Calculated properties

| compound | space group | theory | density of states within about 0.2 eV of the Fermi level [states/eV per atom] |
|---|---|---|---|
| ZnAgIn | No. 129 | r2SCAN+SOC | 0.254 |